Calculated properties

CaPt₂Al [P4/mmm] | DFT (r2SCAN) | E_form -0.98 eV per atom
La₂TaNbO₈ [C2] | hybrid DFT (HSE06) (remark: doubtful) | effective mass of electrons 1.14 mₑ
AgAlSe₂ [Ibam] | r2SCAN+D4 | effective mass of electrons 0.23 mₑ
ordered In₀.₂Al₀.₈Sb [Imm2] | revM06 | computed lowest direct band-gap energy E_dir 2.892 eV
Ni₄Au₅ [I4/mmm], lattice parameters set to Pd₄Au₅ values | PBEsol+DMFT | largest local d moment surviving at long times in the paramagnet 0.607 μB | largest instantaneous d-shell moment m_inst 1.031 μB | QP mass enhancement 4.037
ordered BaIn₂.₅Al₁.₅ [P4̄m2] | MACE-MPA-0 (machine-learned potential) | cell volume per atom 28.1 Å³/atom
BaRuCoO₆ [P3̄1m] | PET-OMat-S (machine-learned potential) | compression modulus 77 GPa
Co₁₀NiPtAl₄ [Imm2], -4.5% strain applied along the [100] axis | DFT (PBEsol) | lattice parameter a 4.790 angstrom | unit-cell parameter b 8.230 angstrom | cell length c 9.037 angstrom | ρ 8.866 g/cm^3 | ⟨d_NN⟩ 2.374 angstrom | minimum distance from Ni to its nearest neighbors 2.397 angstrom
Zr6GeSb2 [P-62c] | AM05 (remark: doubtful: it includes the strain energy of another functional's geometry) | E_form -0.68 eV per atom
UFe2Ge2 [I4/mmm], +2% uniaxial strain along [001] | optPBE-vdW | net magnetic moment μ 0.20 μ_B/atom
VCl₃ [C2/c], pressure: 2 GPa | DFT (LDA) | maximum spin magnetic moment on a single atom 1.881 μB
Co4SSe3 [Pmn21] | PET-OMat-S (machine-learned potential) | E_form -0.23 eV per atom
AgZnNbO₄ [I4̄], (001) in-plane biaxial strain of -1.5% | PET-OMat-S+D3(BJ) (machine-learned potential) | strain energy 0.628 meV/atom | avg. in-plane stress (+ = tension) -0.398 GPa
BaSrCd₄O₆ [C2/m] | evGW0@PBEsol | computed band gap 1.76 eV
La₃AgN₃ [P4/mmm] | DFT (PBEsol) | cell volume per atom 18.0 Å³/atom
Mg₃Y₃RhCuZn [P6̄2m] | DFT (r2SCAN) | cell volume per atom 21.5 Å³/atom